Cu4Si2Y [#65] by r2SCAN -> nearest neighbours (Cu–Si) 2.33 Å, nearest neighbours (Y–Si) 3.06 Å
Co6CrV [#187] by r2SCAN -> nearest neighbours (Co–Co) 2.43 Å, nearest neighbours (Cr–Co) 2.50 Å, nearest neighbours (V–Co) 2.50 Å